Calculated properties

* Mo$_{5}$Si$_{3}$(101) contact to SbI$_{3}$(10-11): r2SCAN+rVV10 with HSE06 band edges (remark: this method failed a lab check: a barrier's change between two metals on one substrate) n-SBH 0.496 eV, p-SBH 1.69 eV
* VRh$_{3}$(100) contact to Sr$_{2}$Ta$_{2}$O$_{7}$(010): r2SCAN+rVV10 with HSE06 band edges (remark: this method failed a lab check: a barrier's change between two metals on one substrate) n-SBH -0.0167 eV, p-SBH 4.37 eV
* I4/mmm MoSi2(101) on Fm-3m Li2O(111): r2SCAN+rVV10 with HSE06 band edges (remark: this method failed a lab check: a barrier's change between two metals on one substrate) n-SBH 4.68 eV, p-SBH 1.98 eV
* Pnma ZrPtGe(001) on R-3m KLuS2(0001): r2SCAN+rVV10 with HSE06 band edges (remark: this method failed a lab check: a barrier's change between two metals on one substrate) n-SBH 3.00 eV, p-SBH 0.279 eV
* film of TiSi$_{2}$ on InP(100): r2SCAN with HSE06 band edges (remark: this method failed a lab check: a barrier's change between two contacts on one III–V crystal; this method failed a lab check: a barrier's change between two nitrides or other such compounds on Si or Ge) n-SBH 0.326 eV, p-SBH 1.01 eV
* Fe(110) contact to MgF$_{2}$(100): r2SCAN+rVV10 with HSE06 band edges (remark: this method failed a lab check: a barrier's change between two metals on one substrate) n-SBH 2.87 eV, p-SBH 6.76 eV
* TiN(001) on ZrO2(−111) (baddeleyite structure): r2SCAN+rVV10 with HSE06 band edges n-SBH 1.00 eV [measured: TiN on ZrO2: Schottky barrier for electrons 2 eV (film, in ZrO2/SrO/ZrO2 capacitor stack, approximate, internal photoemission)]
* Sn(100)/ZrSiO$_{4}$(100): r2SCAN+rVV10 with HSE06 band edges n-SBH 1.95 eV
* Co$_{2}$MnSi(110) contact to Pb$_{2}$O$_{3}$(100): r2SCAN+rVV10 with HSE06 band edges (remark: this method failed a lab check: a barrier's change between two metals on one substrate) n-SBH 0.954 eV, p-SBH 1.03 eV
* Re(0001) contact to cubic SrZrO$_{3}$(110): r2SCAN+rVV10 with HSE06 band edges (remark: this method failed a lab check: a barrier's change between two metals on one substrate) n-SBH 0.949 eV, p-SBH 3.90 eV
* Ti$_{4}$O$_{5}$(101) contact to Ba$_{4}$Sb$_{2}$O(101): r2SCAN+rVV10 with HSE06 band edges (remark: this method failed a lab check: a barrier's change between two metals on one substrate) n-SBH -0.226 eV, p-SBH 1.18 eV
* P4/mmm FePt(100) on P-421m BaSe3(101): r2SCAN+rVV10 with HSE06 band edges (remark: this method failed a lab check: a barrier's change between two metals on one substrate) n-SBH 1.02 eV, p-SBH 0.839 eV
* Al(100) contact to ZnGeAs$_{2}$(100), coincidence cell 2: r2SCAN+rVV10 with HSE06 band edges (remark: this method failed a lab check: a barrier's change between two metals on one substrate) n-SBH 0.697 eV, p-SBH 0.324 eV
* MoSi2 on ZnTe(001): r2SCAN with HSE06 band edges (remark: this method failed a lab check: a barrier's change between two contacts on one III–V crystal; this method failed a lab check: a barrier's change between two nitrides or other such compounds on Si or Ge) n-SBH 1.13 eV, p-SBH 0.830 eV
* P42/mnm RuO2(100) on R3m MoS2(0001): r2SCAN+rVV10 with HSE06 band edges (remark: this method failed a lab check: a barrier's change between two metals on one substrate) n-SBH 1.15 eV, p-SBH 0.265 eV
* Al(110) contact to GdTaO$_{4}$(001), coincidence cell 2: r2SCAN+rVV10 with HSE06 band edges (remark: this method failed a lab check: a barrier's change between two metals on one substrate; 4f levels left out) n-SBH 0.632 eV, p-SBH 4.97 eV
* Ag(100) contact to AgIn$_{5}$Se$_{8}$(001): r2SCAN+rVV10 with HSE06 band edges (remark: this method failed a lab check: a barrier's change between two metals on one substrate) n-SBH -0.202 eV, p-SBH 1.38 eV
* AlB2-type YSi$_{2}$(11-20) contact to InN(10-10): r2SCAN+rVV10 with HSE06 band edges (remark: this method failed a lab check: a barrier's change between two metals on one substrate) n-SBH -0.728 eV, p-SBH 1.41 eV
* TiH$_{2}$(101) contact to ScAlN$_{2}$(010) [wurtzite (10-10)]: r2SCAN+rVV10 with HSE06 band edges (remark: this method failed a lab check: a barrier's change between two metals on one substrate) n-SBH 1.71 eV, p-SBH 2.50 eV
* Pt(111) on ZrO2(110) (polar orthorhombic hafnia structure): r2SCAN+rVV10 with HSE06 band edges n-SBH 2.86 eV
* P-62m TaN(10-10) on R3m BaTiO3(11-20): r2SCAN+rVV10 with HSE06 band edges (remark: this method failed a lab check: a barrier's change between two metals on one substrate) n-SBH 0.248 eV, p-SBH 3.42 eV
* ML α-In$_{2}$Se$_{3}$ (tetrahedral In down)/Ir(111) interface: r2SCAN+rVV10 with HSE06 band edges (remark: this method failed a lab check: a barrier's change between two contacts, against spectra) n-SBH 0.624 eV, p-SBH 0.913 eV
* Zn(10-10) contact to KInTe$_{2}$(110): r2SCAN+rVV10 with HSE06 band edges (remark: this method failed a lab check: a barrier's change between two metals on one substrate) n-SBH 0.720 eV, p-SBH 0.889 eV
* Fm-3m TiN(100) on Fm-3m Na2S(111): r2SCAN+rVV10 with HSE06 band edges (remark: this method failed a lab check: a barrier's change between two metals on one substrate) n-SBH 0.966 eV, p-SBH 2.62 eV